BaIr₂Ga₉ intermetallic (P6/mmm)
functional: SG4
density of states within about 0.4 eV of the Fermi energy: 0.201 states/eV per atom

La₂SbSe (P4/mmm), neutral missing Se atom, 32-atom cell, from the pure elements
functional: DFT (PBEsol)
E_f: 4.81 eV

La₃STe₂ (P3̄m1), neutral missing S atom, 24-atom cell, from the pure elements
functional: r2SCAN+SOC
remark: doubtful: it includes the strain energy of another functional's geometry
E_f: 5.24 eV

ordered Sc₃AsTe₁.₅Se₀.₅ (C2/m)
functional: OFR2
density of states within about 0.4 eV of the Fermi energy: 0.522 states/eV per atom

LaMn4Al8 (C2/m), Ge substituting for Al (10-fold site), 1 in 16
functional: DFT-LDA
remark: not the ground state
density of states within about 0.4 eV of the Fermi energy: 0.635 states/eV per atom
spin polarization around the Fermi energy: -36.40 %
total magnetization of the cell: 19.21 μB
maximum spin magnetic moment on a single atom: 2.698 μB

GeRhTe₃ (R3̄), atomically thin sheet, 3 layers
functional: DFT-LDA
calculated E_g: 0.37 eV

MoNCl₃ (molybdenum nitride trichloride) (P1̄)
functional: HSE06 hybrid DFT
calculated smallest direct gap: 2.712 eV

platinum nickel sulfide PtNiS₄ (P2/m)
functional: rMS-RPBEl
remark: doubtful: it includes the strain energy of another functional's geometry
formation energy from the elements: -0.15 eV per atom